Computed values

Formula & Case & Method & Result \\
\hline
gaseous Se(OH) & name: hydroxoselenium & ωB97M-V//ωB97X-D3(BJ) & Se 4p weight in the excess-electron MO of the relaxed anion 87 %; O 2p weight in the excess-electron MO of the relaxed anion 11 %; RMS radius of the excess-electron orbital in the relaxed anion 1.6 Å \\
gaseous SeHF & name: fluorohydridoselenium & ωB97M-V//ωB97X-D3(BJ) & Se 4p weight in the excess-electron MO of the relaxed anion 72 %; F 2p weight in the excess-electron MO of the relaxed anion 23 %; RMS radius of the excess-electron orbital in the relaxed anion 1.8 Å \\
gaseous Se(OEt) & name: ethoxoselenium & ωB97M-V//ωB97X-D3(BJ) & Se 4p weight in the excess-electron MO of the relaxed anion 85 %; O 2p weight in the excess-electron MO of the relaxed anion 12 %; RMS radius of the excess-electron orbital in the relaxed anion 1.6 Å \\
gaseous SeHCl & name: chlorohydridoselenium & ωB97M-V//ωB97X-D3(BJ) & Se 4p weight in the excess-electron MO of the relaxed anion 63 %; Cl 3p weight in the excess-electron MO of the relaxed anion 34 %; RMS radius of the excess-electron orbital in the relaxed anion 2.0 Å \\